| formula | system | method | remark | result |
|---|---|---|---|---|
| amorphous 5:1:6 indium-gallium-zinc oxide | O atom (bonded to 3 In and 1 Zn; 2.89 Å from the defect) at interstitial H (charge +1; as a hydroxyl; nearest metals In at 2.6 Å, Zn at 2.7 Å, In at 2.8 Å, In at 2.8 Å and Ga at 2.9 Å) | LAK on r2SCAN geometries | such values missed their lab check; a learned potential made the glass | quadrupole coupling C_Q of ¹⁷O 1.53 MHz |
| amorphous In2O3 | O atom (neighbours In at 2.15 Å (which has 5 O), In at 2.16 Å (5 O), In at 2.27 Å (4 O), In at 2.33 Å (6 O); 2.94 Å from the defect) at an O vacancy (charge 0; the missing O was bonded to 3 In; nearest metals In at 1.9 Å, In at 2.0 Å, In at 2.3 Å, In at 2.5 Å and In at 3.4 Å) | DFT (r2SCAN) | such values missed their lab check; a learned potential made the glass; it may ionize in a larger cell; includes a lasting rearrangement of the glass | quadrupole coupling C_Q of ¹⁷O -1.86 MHz; field-gradient asymmetry η 0.27 |
| amorphous oxide of In and Ga in the atomic ratio 1:2 | O atom (bonded to 1 In and 2 Ga; 2.76 Å from the defect) at interstitial H (charge -1; as H on metal; nearest metals Ga at 1.5 Å, In at 2.7 Å, Ga at 2.8 Å, Ga at 3.5 Å and Ga at 3.6 Å) | HSE06 on r2SCAN geometries | such values missed their lab check; a learned potential made the glass; usually not the lowest form at this charge; includes a lasting rearrangement of the glass | quadrupole coupling C_Q of ¹⁷O 6.53 MHz |
| amorphous oxide of Ga and Zn in the atomic ratio 1:5 | O atom (bonded to 1 Ga and 3 Zn; 3.22 Å from the defect) at an O vacancy holding one H (charge +1; as H on metal; the missing O was bonded to 4 Zn; nearest metals Zn at 1.9 Å, Zn at 2.0 Å, Zn at 2.0 Å, Zn at 2.4 Å and Zn at 3.1 Å) | DFT (r2SCAN) | such values missed their lab check; a learned potential made the glass | quadrupole coupling C_Q of ¹⁷O 3.22 MHz; field-gradient asymmetry η 0.15 |
| amorphous oxide of Ga and Zn in the atomic ratio 1:1 | O atom (bonded to 1 Ga and 3 Zn; to 1 Ga and 2 Zn without the defect; 2.52 Å from the defect) at interstitial H (charge -1; as H on metal; nearest metals Zn at 1.7 Å, Zn at 1.7 Å, Ga at 2.6 Å, Ga at 3.0 Å and Zn at 3.4 Å) | HSE06 on r2SCAN geometries | such values missed their lab check; a learned potential made the glass; the structure isn't a minimum in HSE06; usually not the lowest form at this charge | quadrupole coupling C_Q of ¹⁷O 2.53 MHz |
| amorphous oxide of Ga and Zn in the atomic ratio 1:2 | O atom (bonded to 4 Zn; 2.86 Å from the defect) at an O vacancy (charge +2; the missing O was bonded to 1 Ga and 2 Zn; nearest metals Zn at 2.0 Å, Ga at 2.0 Å, Zn at 2.2 Å, Ga at 3.2 Å and Zn at 3.2 Å) | HSE06 on r2SCAN geometries | such values missed their lab check; a learned potential made the glass; includes a lasting rearrangement of the glass | quadrupole coupling C_Q of ¹⁷O 1.08 MHz |
| amorphous 1:3:6 indium-gallium-zinc oxide | O atom (neighbours Ga at 1.77 Å (which has 4 O), Zn at 1.92 Å (4 O), Zn at 2.11 Å (4 O); 2.22 Å from the defect) at an O vacancy holding one H (charge +1; as H on metal; the missing O was bonded to 2 Ga and 2 Zn; nearest metals Zn at 1.8 Å, Ga at 1.9 Å, Ga at 2.4 Å, Zn at 2.4 Å and Ga at 3.5 Å) | DFT (r2SCAN) | such values missed their lab check; a learned potential made the glass | quadrupole coupling C_Q of ¹⁷O -4.18 MHz; field-gradient asymmetry η 0.79 |
| a-InGaZnO₄ (cooling rate 270 K/ps) | O atom (of a hydroxyl; neighbours Zn at 2.04 Å (which has 4 O), In at 2.15 Å (5 O), In at 2.28 Å (4 O); H at 1.005 Å; 1.01 Å from the defect) at interstitial H (charge -1; as a hydroxyl; nearest metals In at 2.4 Å, In at 2.6 Å, Zn at 2.6 Å, Zn at 2.8 Å and Ga at 2.9 Å) | LAK on r2SCAN geometries | such values missed their lab check; a learned potential made the glass; it may ionize in a larger cell; metals trap two of the electrons, and in HSE06 such forms are almost never as stable as charge +1; includes a lasting rearrangement of the glass; the sign means little, as η is near 1 | quadrupole coupling C_Q of ¹⁷O -4.19 MHz; field-gradient asymmetry η 0.82 |
| amorphous oxide of In and Zn in the atomic ratio 1:2 | O atom (bonded to 1 In and 3 Zn; 2.67 Å from the defect) at an O vacancy holding two H (charge +2; as one H on metal and a hydroxyl; the missing O was bonded to 1 In and 3 Zn; nearest metals Zn at 1.9 Å, Zn at 2.0 Å, In at 2.2 Å, Zn at 2.2 Å and Zn at 2.8 Å) | LAK on r2SCAN geometries | such values missed their lab check; a learned potential made the glass | quadrupole coupling C_Q of ¹⁷O 2.18 MHz |
| amorphous 3:1:1 indium-gallium-zinc oxide | O atom (bonded to 2 In and 1 Ga; 2.93 Å from the defect) at an O vacancy holding one H (charge +1; as H on metal; the missing O was bonded to 2 In and 1 Ga; nearest metals Ga at 1.8 Å, In at 2.1 Å, In at 2.6 Å, In at 3.2 Å and In at 3.7 Å) | LAK on r2SCAN geometries | such values missed their lab check; a learned potential made the glass | quadrupole coupling C_Q of ¹⁷O 5.63 MHz |
| amorphous In-Ga oxide (In:Ga = 3:1) | O atom (bonded to 1 In and 2 Ga; 2.91 Å from the defect) at an O vacancy (charge +2; the missing O was bonded to 3 In and 1 Ga; nearest metals In at 2.1 Å, Ga at 2.4 Å, In at 2.5 Å, In at 2.7 Å and Ga at 3.3 Å) | HSE06 on r2SCAN geometries | such values missed their lab check; a learned potential made the glass; the sign means little, as η is near 1 | quadrupole coupling C_Q of ¹⁷O 4.72 MHz |
| amorphous oxide of In and Zn in the atomic ratio 1:5 | O atom (bonded to 1 In and 3 Zn; to 1 In and 4 Zn without the defect; 2.90 Å from the defect) at interstitial H (charge -1; as H on metal; nearest metals Zn at 1.6 Å, Zn at 1.7 Å, Zn at 2.9 Å, Zn at 3.2 Å and Zn at 3.2 Å) | DFT (r2SCAN) | such values missed their lab check; a learned potential made the glass; usually not the lowest form at this charge; includes a lasting rearrangement of the glass | quadrupole coupling C_Q of ¹⁷O 1.73 MHz; field-gradient asymmetry η 0.66 |
| amorphous 1:4:1 indium-gallium-zinc oxide | O atom (bonded to 2 In and 1 Ga; to 2 In and 2 Ga without the defect; 3.56 Å from the defect) at an O vacancy holding two H (charge +2; as one H on metal and a hydroxyl; the missing O was bonded to 3 Ga; nearest metals Ga at 1.5 Å, Zn at 2.9 Å, Ga at 3.0 Å, Ga at 3.0 Å and Ga at 3.0 Å) | DFT (r2SCAN) | such values missed their lab check; a learned potential made the glass; includes a lasting rearrangement of the glass | quadrupole coupling C_Q of ¹⁷O 5.01 MHz; field-gradient asymmetry η 0.15 |
| amorphous 2:3:1 indium-gallium-zinc oxide | O atom (bonded to 3 In and 1 Ga; 2.72 Å from the defect) at an O vacancy (charge 0; the missing O was bonded to 2 In and 2 Ga; nearest metals Ga at 1.6 Å, In at 2.0 Å, In at 2.2 Å, Ga at 2.2 Å and Zn at 3.5 Å) | DFT (r2SCAN) | such values missed their lab check; a learned potential made the glass | quadrupole coupling C_Q of ¹⁷O 0.51 MHz; field-gradient asymmetry η 0.61 |
| amorphous 1:2:1 indium-gallium-zinc oxide | O atom (neighbours Ga at 1.85 Å (which has 4 O), Zn at 1.92 Å (4 O), In at 2.06 Å (4 O); 3.03 Å from the defect) at an O vacancy (charge 0; the missing O was bonded to 1 In, 1 Ga and 1 Zn; nearest metals Ga at 1.7 Å, Zn at 1.7 Å, In at 2.9 Å, Ga at 3.1 Å and Ga at 3.2 Å) | LAK on r2SCAN geometries | such values missed their lab check; a learned potential made the glass; includes a lasting rearrangement of the glass | quadrupole coupling C_Q of ¹⁷O 5.48 MHz; field-gradient asymmetry η 0.62 |
| amorphous oxide of In and Ga in the atomic ratio 1:5 | O atom (bonded to 3 Ga at 1.84 to 1.89 Å) (the lower in coupling of 2 such), quenched, defect-free, sample ID 8 | r2SCAN with semicore states | such values missed their lab check; a learned potential made the glass | quadrupole coupling C_Q of ¹⁷O 4.56 MHz |
| amorphous In-Zn oxide (In:Zn = 5:1) | O atom (bonded to 3 In and 1 Zn; to 2 In and 1 Zn without the defect; 3.25 Å from the defect) at an O vacancy (charge +2; the missing O was bonded to 3 In and 1 Zn; nearest metals Zn at 1.3 Å, In at 2.3 Å, In at 2.4 Å, In at 2.9 Å and Zn at 3.2 Å) | DFT (r2SCAN) | such values missed their lab check; a learned potential made the glass; includes a lasting rearrangement of the glass | quadrupole coupling C_Q of ¹⁷O -3.43 MHz; field-gradient asymmetry η 0.42 |
| Ga₂O₃ (amorphous) | O atom (bonded to 3 Ga at 1.82 to 1.93 Å) (the higher in coupling of 2 such), quenched, defect-free, sample ID 7 | LAK on r2SCAN geometries | such values missed their lab check; a learned potential made the glass | quadrupole coupling C_Q of ¹⁷O 5.79 MHz |
| amorphous oxide of Ga and Zn in the atomic ratio 2:1 | O atom (bonded to 2 Ga and 1 Zn; 2.81 Å from the defect) at an O vacancy (charge 0; the missing O was bonded to 3 Ga; nearest metals Ga at 1.4 Å, Ga at 1.6 Å, Ga at 2.0 Å, Zn at 3.4 Å and Ga at 3.5 Å) | LAK on r2SCAN geometries | such values missed their lab check; a learned potential made the glass | quadrupole coupling C_Q of ¹⁷O 5.58 MHz |
| amorphous 1:3:2 indium-gallium-zinc oxide | O atom (bonded to 2 In, 1 Ga and 1 Zn; 2.63 Å from the defect) at interstitial H (charge +1; as a hydroxyl; nearest metals Ga at 2.4 Å, In at 2.5 Å, In at 2.5 Å, Zn at 2.7 Å and Ga at 2.9 Å) | LAK on r2SCAN geometries | such values missed their lab check; a learned potential made the glass | quadrupole coupling C_Q of ¹⁷O -2.60 MHz |
| amorphous In-Zn oxide (In:Zn = 1:3) | O atom (bonded to 3 In and 1 Zn; 3.88 Å from the defect) at interstitial H (charge -1; as a hydroxyl; nearest metals Zn at 2.4 Å, Zn at 2.9 Å, In at 2.9 Å, Zn at 2.9 Å and In at 3.0 Å) | HSE06 on r2SCAN geometries | such values missed their lab check; a learned potential made the glass; it may ionize in a larger cell; metals trap two of the electrons, and in HSE06 such forms are almost never as stable as charge +1; includes a lasting rearrangement of the glass | quadrupole coupling C_Q of ¹⁷O 4.25 MHz |
| amorphous 3:2:1 indium-gallium-zinc oxide | O atom (bonded to 3 In and 1 Ga at 2.05 to 2.20 Å), quenched, defect-free, sample ID 7 | r2SCAN with semicore states | such values missed their lab check; a learned potential made the glass | quadrupole coupling C_Q of ¹⁷O -1.97 MHz |
| amorphous oxide of In and Ga in the atomic ratio 1:1 | O atom (bonded to 2 In and 1 Ga; 2.29 Å from the defect) at an O vacancy holding two H (charge 0; as two H on metals; the missing O was bonded to 3 In and 1 Ga; nearest metals In at 1.9 Å, In at 2.1 Å, Ga at 2.4 Å, In at 2.5 Å and In at 3.9 Å) | DFT (r2SCAN) | such values missed their lab check; a learned potential made the glass | quadrupole coupling C_Q of ¹⁷O 6.16 MHz; field-gradient asymmetry η 0.12 |
| amorphous In-Zn oxide (In:Zn = 1:1) | O atom (bonded to 2 In and 2 Zn; 3.80 Å from the defect) at interstitial H (charge -1; as H on metal; nearest metals In at 1.9 Å, Zn at 2.0 Å, In at 2.2 Å, In at 3.0 Å and In at 3.4 Å) | DFT (r2SCAN) | such values missed their lab check; a learned potential made the glass; usually not the lowest form at this charge; includes a lasting rearrangement of the glass | quadrupole coupling C_Q of ¹⁷O -2.14 MHz; field-gradient asymmetry η 0.33 |
| amorphous oxide of Ga and Zn in the atomic ratio 5:1 | O atom (bonded to 1 Ga and 2 Zn at 1.82 to 1.94 Å), quenched, defect-free, sample ID 7 | LAK on r2SCAN geometries | such values missed their lab check; a learned potential made the glass | quadrupole coupling C_Q of ¹⁷O 4.39 MHz |
| amorphous 1:1:4 indium-gallium-zinc oxide | O atom (bonded to 1 In, 1 Ga and 1 Zn; 3.84 Å from the defect) at interstitial H (charge -1; as H on metal; nearest metals Zn at 1.6 Å, Zn at 1.8 Å, Zn at 2.7 Å, Zn at 3.0 Å and Ga at 3.1 Å) | DFT (r2SCAN) | such values missed their lab check; a learned potential made the glass; usually not the lowest form at this charge | quadrupole coupling C_Q of ¹⁷O 4.10 MHz; field-gradient asymmetry η 0.48 |
| amorphous 4:2:3 indium-gallium-zinc oxide | O atom (bonded to 2 In and 1 Zn; 2.99 Å from the defect) at an O vacancy with one H 3.4 Å away (charge -1; as H on metal; the missing O was bonded to 1 In, 1 Ga and 2 Zn; the metals nearest to the vacant site are In at 1.4 Å, In at 2.1 Å, In at 2.1 Å, Zn at 3.0 Å and Ga at 3.4 Å) | LAK on r2SCAN geometries | such values missed their lab check; a learned potential made the glass; metals trap two of the electrons, and in HSE06 such forms are almost never as stable as charge +1 | quadrupole coupling C_Q of ¹⁷O 5.83 MHz |
| amorphous oxide of In and Ga in the atomic ratio 2:1 | O atom (bonded to 1 In and 2 Ga at 1.86 to 2.22 Å), quenched, defect-free, sample ID 8 | r2SCAN with semicore states | such values missed their lab check; a learned potential made the glass | quadrupole coupling C_Q of ¹⁷O 4.92 MHz |
| amorphous 4:1:1 indium-gallium-zinc oxide | O atom (bonded to 3 In at 2.08 to 2.33 Å), quenched, defect-free, sample ID 7 | LAK on r2SCAN geometries | such values missed their lab check; a learned potential made the glass | quadrupole coupling C_Q of ¹⁷O -2.20 MHz |
| amorphous In-Ga-Zn oxide (In:Ga:Zn = 10:1:1) | O atom (bonded to 3 In; to 4 In without the defect; 3.91 Å from the defect) at interstitial H (charge +1; as a hydroxyl; nearest metals In at 2.4 Å, In at 2.6 Å, In at 2.7 Å, In at 2.8 Å and In at 3.1 Å) | HSE06 on r2SCAN geometries | such values missed their lab check; a learned potential made the glass | quadrupole coupling C_Q of ¹⁷O 4.29 MHz |
| amorphous 2:1:1 indium-gallium-zinc oxide | O atom (bonded to 2 In and 1 Ga; 2.97 Å from the defect) at an O vacancy (charge 0; the missing O was bonded to 1 In and 2 Ga; nearest metals In at 1.6 Å, Ga at 1.7 Å, Ga at 2.2 Å, Zn at 3.4 Å and Zn at 3.5 Å) | HSE06 on r2SCAN geometries | such values missed their lab check; a learned potential made the glass | quadrupole coupling C_Q of ¹⁷O 5.21 MHz |
| amorphous 2:1:2 indium-gallium-zinc oxide | O atom (bonded to 3 In; 3.03 Å from the defect) at an O vacancy holding one H (charge +1; as H on metal; the missing O was bonded to 2 Ga and 1 Zn; nearest metals Ga at 1.7 Å, Zn at 2.1 Å, Ga at 2.8 Å, Zn at 2.9 Å and In at 3.4 Å) | DFT (r2SCAN) | such values missed their lab check; a learned potential made the glass; includes a lasting rearrangement of the glass | quadrupole coupling C_Q of ¹⁷O 4.24 MHz; field-gradient asymmetry η 0.54 |